Zn at the Σ13 (31-40)[0001] symmetric tilt grain boundary in hcp Ru, one solute atom per 0.83 nm²; RPBE (remark: only its sign in r2SCAN was checked against measurements; the host has moments that may be an artifact); Rice-Wang change in the work of separation per solute atom (negative if embrittling) (solute left where the cleavage finds it): -0.95 eV
S at the Σ5 (001) twist grain boundary in fcc Ir, one solute atom per 0.74 nm²; DFT-r2SCAN (remark: only its sign was checked against measurements); Rice-Wang change in the work of separation per solute atom (negative if embrittling) (solute left where the cleavage finds it): -3.11 eV; change in the work of separation per area (solute left where the cleavage finds it): -0.67 J/m²
C substituting for Si at the coincidence interface of B20 CoSi(001) with N-terminated TiN(111), one solute atom per 1.15 nm², matched at 6:15 surface cells, rotated by 0°, TiN strained by 1.5% and -2.4%; DFT-r2SCAN (remark: this method missed its lab check; an idealized interface, with no sites tried inside the TiN; may not be fully relaxed; the host has moments that may be an artifact; the interface was relaxed in a higher electronic state); Rice-Wang change in the work of separation per solute atom (negative if embrittling) (solute on the CoSi fracture surface): 0.66 eV; change in the work of separation per area (solute on the CoSi fracture surface): 0.09 J/m²
zinc at the coincidence-lattice interface of copper (111) with the nitrogen-terminated (111) face of TiN, one solute atom per 0.66 nm², matched at 4:3 surface cells, rotated by 30°, TiN strained by -2.4% and -2.4%; RPBE (remark: the same calculation in r2SCAN missed its lab check; an idealized interface, with no sites tried inside the TiN); Rice-Wang change in the work of separation per solute atom (negative if embrittling) (solute on the TiN fracture surface): -0.07 eV
boron at the Σ9 (114)[1-10] symmetric tilt grain boundary in bcc molybdenum, one solute atom per 0.84 nm²; DFT-r2SCAN (remark: only its sign was checked against measurements); Rice-Wang change in the work of separation per solute atom (negative if embrittling) (solute at its most stable site on either fracture surface): 0.45 eV; change in the work of separation per area (solute at its most stable site on either fracture surface): 0.09 J/m²
Mg at the Σ5 (001) twist grain boundary in fcc Rh, one solute atom per 0.72 nm²; DFT-PBEsol (remark: only its sign in r2SCAN was checked against measurements); Rice-Wang change in the work of separation per solute atom (negative if embrittling) (solute at its most stable site on either fracture surface): -0.48 eV
interfacial Co at coincident Cu(111)/Ru(0001), one solute atom per 0.72 nm², matched at 13:12 surface cells, rotated by 16.1°, Ru strained by -2.7% and -2.7%; RPBE (remark: the same calculation in r2SCAN missed its lab check; an idealized interface, with no sites tried inside the Ru; the conductor would break within itself first); Rice-Wang change in the work of separation per solute atom (negative if embrittling) (solute on the Cu fracture surface): 0.25 eV
Cl substituting for Mo at the coincidence interface of tetragonal MoSi2(110) with N-terminated wurtzite AlN(000-1), one solute atom per 0.71 nm², matched at 4:9 surface cells, rotated by 0.1°, AlN strained by -2.8% and -3.1%; RPBE (remark: the same calculation in r2SCAN missed its lab check; an idealized interface, with no sites tried inside the AlN; the conductor would break within itself first; the fracture surfaces are metastable); Rice-Wang change in the work of separation per solute atom (negative if embrittling) (solute on the MoSi2 fracture surface): -5.44 eV
Zn impurity at the Σ9 (221)[1-10] symmetric tilt grain boundary in face-centered cubic Cu, one solute atom per 0.77 nm²; DFT-r2SCAN (remark: only its sign was checked against measurements); Rice-Wang change in the work of separation per solute atom (negative if embrittling) (solute left where the cleavage finds it): -0.19 eV; change in the work of separation per area (solute left where the cleavage finds it): -0.04 J/m²
Ru(0001)/β-Si<sub>3</sub>N<sub>4</sub>(0001) CSL heterointerface containing Zn, one solute atom per 1.58 nm², matched at 25:3 surface cells, rotated by 30°, Si3N4 strained by 2.6% and 2.6%; DFT-r2SCAN (remark: this method missed its lab check; an idealized interface, with no sites tried inside the Si3N4); Rice-Wang change in the work of separation per solute atom (negative if embrittling) (solute on the Ru fracture surface): -0.34 eV; change in the work of separation per area (solute on the Ru fracture surface): -0.03 J/m²
Mo at the Ru(0001)/TiN(111) coincidence interface with Ti-terminated TiN, one solute atom per 1.01 nm², matched at 16:13 surface cells, rotated by 13.9°, TiN strained by 0.3% and 0.3%; DFT-r2SCAN (remark: this method missed its lab check; an idealized interface, with no sites tried inside the TiN; the conductor would break within itself first); Rice-Wang change in the work of separation per solute atom (negative if embrittling) (solute on the Ru fracture surface): -0.30 eV; change in the work of separation per area (solute on the Ru fracture surface): -0.05 J/m²
Cl at the Ir(111)/α-Al<sub>2</sub>O<sub>3</sub>(0001) coincidence interface with Al-terminated α-Al<sub>2</sub>O<sub>3</sub>, one solute atom per 0.77 nm², matched at 3:1 surface cells, rotated by 30°, Al2O3 strained by -1.1% and -1.1%; DFT-PBEsol (remark: the same calculation in r2SCAN missed its lab check; an idealized interface, with no sites tried inside the Al2O3; the cell's two interfaces act on each other across the thin layer); Rice-Wang change in the work of separation per solute atom (negative if embrittling) (solute on the Ir fracture surface): -3.93 eV
Al substituting for Si at the (112)[1-10] symmetric tilt grain boundary in C11b MoSi2, one solute atom per 0.82 nm²; RPBE (remark: not checked against measurements); Rice-Wang change in the work of separation per solute atom (negative if embrittling) (solute at its most stable site on either fracture surface): 0.23 eV
S substituting for Ni at the coincidence interface of NiAl(110) with Ta-terminated WC-type TaN(0001), one solute atom per 1.51 nm², matched at 13:20 surface cells, rotated by 16.1°, TaN strained by 1.5% and -0.6%; DFT-PBEsol (remark: the same calculation in r2SCAN missed its lab check; an idealized interface, with no sites tried inside the TaN; the conductor would break within itself first); Rice-Wang change in the work of separation per solute atom (negative if embrittling) (solute on the NiAl fracture surface): -1.06 eV
Bi at the Cu(111)/β-Si<sub>3</sub>N<sub>4</sub>(0001) coincidence interface, one solute atom per 0.50 nm², matched at 9:1 surface cells, rotated by 0°, Si3N4 strained by -0.3% and -0.3%; RPBE (remark: the same calculation in r2SCAN missed its lab check; an idealized interface, with no sites tried inside the Si3N4; the conductor would break within itself first; the fracture surfaces are metastable); Rice-Wang change in the work of separation per solute atom (negative if embrittling) (solute on the Cu fracture surface): -1.58 eV
Si at the Cu/TaN coincidence phase boundary, (111) plane of Cu against the N-terminated (0001) plane of WC-type TaN, one solute atom per 0.66 nm², matched at 4:3 surface cells, rotated by 30°, TaN strained by -0.6% and -0.6%; DFT-r2SCAN (remark: this method missed its lab check; an idealized interface, with no sites tried inside the TaN; the fracture surfaces are metastable); Rice-Wang change in the work of separation per solute atom (negative if embrittling) (solute on the Cu fracture surface): 0.05 eV; change in the work of separation per area (solute on the Cu fracture surface): 0.01 J/m²
thorium at the coincidence-lattice interface of iridium (111) with the nitrogen-terminated (111) face of TiN, one solute atom per 1.02 nm², matched at 16:13 surface cells, rotated by 13.9°, TiN strained by 0.8% and 0.8%; DFT-r2SCAN (remark: this method missed its lab check; an idealized interface, with no sites tried inside the TiN); Rice-Wang change in the work of separation per solute atom (negative if embrittling) (solute on the Ir fracture surface): -0.19 eV; change in the work of separation per area (solute on the Ir fracture surface): -0.03 J/m²
B at the Rh(111)/TiN(001) coincidence interface, one solute atom per 1.00 nm², matched at 16:11 surface cells, rotated by 4.3°, TiN strained by 2.4% and -0.8%; RPBE (remark: the same calculation in r2SCAN missed its lab check; an idealized interface, with no sites tried inside the TiN); Rice-Wang change in the work of separation per solute atom (negative if embrittling) (solute on the Rh fracture surface): 0.75 eV
Cu(111)/Si-terminated 3C-SiC(111) coincidence interface containing In, one solute atom per 0.72 nm², matched at 13:9 surface cells, rotated by 13.9°, SiC strained by -1.4% and -1.4%; DFT-r2SCAN (remark: this method missed its lab check; an idealized interface, with no sites tried inside the SiC; the conductor would break within itself first; includes a transfer of charge that parted faces wouldn't have); Rice-Wang change in the work of separation per solute atom (negative if embrittling) (solute on the SiC fracture surface): -1.56 eV; change in the work of separation per area (solute on the SiC fracture surface): -0.35 J/m²
Mn at the Mo(110)/α-quartz SiO<sub>2</sub>(0001) coincidence interface with O-terminated SiO<sub>2</sub>, one solute atom per 1.19 nm², matched at 17:6 surface cells, rotated by 4.7°, SiO2 strained by -0.9% and -4.3%; RPBE (remark: the same calculation in r2SCAN missed its lab check; an idealized interface, with no sites tried inside the SiO2; the partner has distorted; the conductor would break within itself first; the fracture surfaces are metastable; the bare oxygen-rich face may have a lower form); Rice-Wang change in the work of separation per solute atom (negative if embrittling) (solute on the Mo fracture surface): 0.07 eV
interstitial O at the coincidence interface of tetragonal MoSi2(110) with TiN(001), one solute atom per 1.06 nm², matched at 6:12 surface cells, rotated by 1.7°, TiN strained by 2.7% and -3.8%; RPBE (remark: the same calculation in r2SCAN missed its lab check; an idealized interface, with no sites tried inside the TiN); Rice-Wang change in the work of separation per solute atom (negative if embrittling) (solute on the MoSi2 fracture surface): -1.33 eV
Sn_Cu at the (101)[010] symmetric tilt grain boundary in θ-CuAl<sub>2</sub>, one solute atom per 0.92 nm²; DFT-PBEsol (remark: not checked against measurements; a lower structure of the clean boundary exists); Rice-Wang change in the work of separation per solute atom (negative if embrittling) (solute at its most stable site on either fracture surface): -1.78 eV
interstitial N at the coincidence interface of Si-terminated CoSi2(111) with N-terminated WC-type TaN(0001), one solute atom per 0.86 nm², matched at 7:12 surface cells, rotated by 10.9°, TaN strained by -2.2% and -2.2%; DFT-PBEsol (remark: the same calculation in r2SCAN missed its lab check; an idealized interface, with no sites tried inside the TaN; a lower structure may exist; the clean interface may be only metastable; the conductor would break within itself first; the fracture surfaces are metastable); Rice-Wang change in the work of separation per solute atom (negative if embrittling) (solute on the CoSi2 fracture surface): 0.94 eV
H at the Mo(110)/TiN(111) coincidence interface with N-terminated TiN, one solute atom per 0.98 nm², matched at 14:13 surface cells, rotated by 0.8°, TiN strained by 0.2% and -2.7%; DFT-r2SCAN (remark: this method missed its lab check; an idealized interface, with no sites tried inside the TiN; the fracture surfaces are metastable); Rice-Wang change in the work of separation per solute atom (negative if embrittling) (solute on the Mo fracture surface): -0.83 eV; change in the work of separation per area (solute on the Mo fracture surface): -0.14 J/m²